DFT results

At the TASK level, cubic BAs shows a calculated TASK lowest direct band gap minus fundamental band gap of 1.89 eV.
Experiment gives GeSe (Pnma) a formation enthalpy of -50.3 kJ/mol, or -0.26066 eV/atom (298.15 K). According to r²SCAN, GeSe (R3m) has a formation energy per atom of -0.17 eV atom⁻¹.